{"formula": "gas-phase ligand exchange BCl3 + Al(N(CH3)2)3 → BCl2N(CH3)2 + Al(N(CH3)2)2Cl", "xc": "ωB97X-D3(BJ)", "B-Cl distance (reacting bond in the first reactant) [Å]": 1.74, "B-Cl Mayer bond order (reacting bond in the first reactant)": 1.33, "Hirshfeld charge on the B in the first reactant [e]": 0.16, "Al-N distance (reacting bond in the second reactant) [Å]": 1.78, "Al-N Mayer bond order (reacting bond in the second reactant)": 1.11, "Hirshfeld charge on the Al in the second reactant [e]": 0.58}
{"formula": "the reactant complex of the gas-phase ligand exchange BCl3 + SiH3N(CH3)2 → BCl2N(CH3)2 + SiH3Cl", "case": "singlet", "xc": "ωB97X-D3(BJ)", "B-Cl distance (bond that the reaction breaks) [Å]": 1.85, "B-Cl Mayer bond order (bond that the reaction breaks)": 1.09, "Si-N distance (bond that the reaction breaks) [Å]": 1.84, "Si-N Mayer bond order (bond that the reaction breaks)": 0.81, "B-N distance (bond that the reaction forms) [Å]": 1.62, "B-N Mayer bond order (bond that the reaction forms)": 0.81}
{"formula": "the product complex of the gas-phase ligand exchange RuCl4 + BH3 → RuHCl3 + BH2Cl", "case": "singlet", "xc": "ωB97X-D3(BJ)", "B-Cl distance (bond that the reaction forms) [Å]": 1.75, "B-Cl Mayer bond order (bond that the reaction forms)": 1.29}
{"formula": "gas-phase transition state en route from MoOF4 and BCl3 to the addition product Mo(BCl2O)ClF4", "case": "singlet channel, step 2 out of 2", "xc": "ωB97X-D3(BJ)", "B-Cl distance (bond that the reaction breaks) [Å]": 2.29, "B-Cl Mayer bond order (bond that the reaction breaks)": 0.39, "Mo-Cl distance (bond that the reaction forms) [Å]": 2.41, "Mo-Cl Mayer bond order (bond that the reaction forms)": 0.88, "B-O distance (bond that the reaction forms) [Å]": 1.45, "B-O Mayer bond order (bond that the reaction forms)": 0.88}
{"formula": "gaseous BCl2(NEtMe)", "case": "name: dichloro(ethylmethylamino)borane", "xc": "ωB97X-D3(BJ)", "B-Cl distance (center to ligand) [Å]": 1.772, "B-N distance [Å]": 1.387, "Cl-B-Cl angle [degrees]": 116, "smallest Cl-B-N angle [degrees]": 121, "largest Cl-B-N angle [degrees]": 122}
{"formula": "gaseous BCl2(NMe2)", "case": "name: dichloro(dimethylamino)borane", "xc": "ωB97X-D3(BJ)", "B-Cl distance (center to ligand) [Å]": 1.772, "B-N distance [Å]": 1.388, "Cl-B-Cl angle [degrees]": 116, "Cl-B-N angle [degrees]": 122}
{"formula": "gas-phase ligand-exchange intermediate (reactants MoOCl3 + BH3, products MoH(O)Cl2 + BH2Cl)", "case": "doublet, with both the old and the new bonds", "xc": "ωB97X-D3(BJ)", "B-Cl distance (bond that the reaction forms) [Å]": 1.93, "B-Cl Mayer bond order (bond that the reaction forms)": 0.74}
{"formula": "BCl3 + AlH(CH3)2 → BHCl2 + Al(CH3)2Cl TS (ligand exchange, gas phase)", "case": "singlet channel, step 2 out of 2", "xc": "ωB97X-D3(BJ)", "B-Cl distance (bond that the reaction breaks) [Å]": 2.64, "B-Cl Mayer bond order (bond that the reaction breaks)": 0.22, "Al-H distance (bond that the reaction breaks) [Å]": 2.02, "Al-H Mayer bond order (bond that the reaction breaks)": 0.17, "B-H distance (bond that the reaction forms) [Å]": 1.21, "B-H Mayer bond order (bond that the reaction forms)": 0.79}
{"formula": "gaseous BCl2(NSi2H6)⁺", "case": "doublet, cation of: dichloro(disilylamino)borane", "xc": "ωB97X-D3(BJ)", "B-Cl distance (center to ligand) [Å]": 1.715, "B-N distance [Å]": 1.477, "Cl-B-Cl angle [degrees]": 127, "Cl-B-N angle [degrees]": 117}
{"formula": "the transition state of the gas-phase ligand exchange BCl3 + BH3 → BHCl2 + BH2Cl", "case": "singlet path, step 1 of 2", "xc": "ωB97X-D3(BJ)", "B-Cl distance (bond that the reaction breaks) [Å]": 1.78, "B-Cl Mayer bond order (bond that the reaction breaks)": 1.12, "B-H distance (bond that the reaction breaks) [Å]": 1.21, "B-H Mayer bond order (bond that the reaction breaks)": 0.86, "B-H distance (bond that the reaction forms) [Å]": 2.07, "B-H Mayer bond order (bond that the reaction forms)": 0.10}
{"formula": "gaseous BCl(NH2)2", "xc": "PBE0-D3(BJ)", "B-Cl distance (centre to ligand) [Å]": 1.789, "B-N distance (centre to ligand) [Å]": 1.404, "intrinsic atomic orbital charge on the central B [e]": 0.37, "Bader charge on the central B [e]": 2.22}
{"formula": "gas-phase ligand exchange between BCl3 and SiH3N(CH3)2 to form BCl2N(CH3)2 and SiH3Cl", "xc": "ωB97X-D3(BJ)", "B-Cl distance (reacting bond in the first reactant) [Å]": 1.74, "B-Cl Mayer bond order (reacting bond in the first reactant)": 1.33, "Hirshfeld charge on the B in the first reactant [e]": 0.16, "Si-N distance (reacting bond in the second reactant) [Å]": 1.72, "Si-N Mayer bond order (reacting bond in the second reactant)": 1.11, "Hirshfeld charge on the Si in the second reactant [e]": 0.34}